{"formula": "Bi2S2Se", "sg": "R-3m", "case": "uniaxial strain ∥ [1-100]: +1.6%, transverse dimensions constant", "xc": "rev-vdW-DF2", "strain energy [meV/atom]": 1.903, "applied uniaxial stress (σ > 0 for tension) [GPa]": 1.366}
{"formula": "LaCu", "sg": "R-3m", "case": "cell parameters taken from SrCu", "xc": "rev-vdW-DF2", "remark": "doubtful", "mean Fermi speed [10⁵ m/s]": 2.510}